Computed values

Crystal; Symmetry; Case; Method; Remark; Result; lab value
PbSi₃; #160; with the lattice vectors of SnSi₃; LDA; -; density of states within about 0.2 eV of the Fermi energy 0.070 states/eV per atom; -
La₂NiSiO₆; #123; -; PBEsol; -; "density of states within about 0.2 eV of the Fermi energy 0.162 states/eV per atom; spin polarisation near the Fermi level -55.07 %"; -
HfZrBi₂Br₂; -; 2D form; PBEsol; -; density of states within about 0.2 eV of the Fermi energy 0.506 states/eV per atom; -
Pb₃ZnTaP₄; #215; at 8 GPa; r2SCAN; -; density of states within about 0.2 eV of the Fermi energy 0.459 states/eV per atom; -
ScTi6Nb; P-6m2; +1.5% shear strain between [1-100] and [0001]; PBEsol; -; "density of states within about 0.2 eV of the Fermi energy 1.122 states/eV per atom; ΔE vs. the undeformed cell 0.428 meV/atom; stress in shear 0.517 GPa"; -
PdNi₃Ge₂Si₂; #6; -; LAK; -; density of states within about 0.2 eV of the Fermi energy 0.259 states/eV per atom; -
Ru₂FeSi; #225; -; PBE; doubtful; "density of states within about 0.2 eV of the Fermi energy 0.662 states/eV per atom; average vF 3.296 10⁵ m/s; maximum atom-resolved spin moment 2.933 μ_B"; ordered moment 3.7 μB (Heusler, L21/B2, for Fe, 4.2 K)
Ir₂Ag₂AlAs; #99; -; PBEsol; -; density of states within about 0.2 eV of the Fermi energy 0.194 states/eV per atom; -
In₂PN; #160; -; PBE; -; density of states within about 0.2 eV of the Fermi energy 0.123 states/eV per atom; -
L10 AuCu; #123; -; WC; -; "density of states within about 0.2 eV of the Fermi energy 0.286 states/eV per atom; direction-averaged Drude plasma frequency 7.974 eV; ωp (basal plane) 7.902 eV; intraband plasma frequency ωp (E ∥ c) 8.116 eV; orientation-averaged ρλ product 8.660 10⁻¹⁶ Ω m²; (ρλ)_ab 8.452 10⁻¹⁶ Ω m²"; -
GaVS₄; #65; at 6 GPa; PBE; -; density of states within about 0.2 eV of the Fermi energy 0.376 states/eV per atom; -
CoCuAl₂; #67; -; RPBE; -; density of states within about 0.2 eV of the Fermi energy 0.117 states/eV per atom; -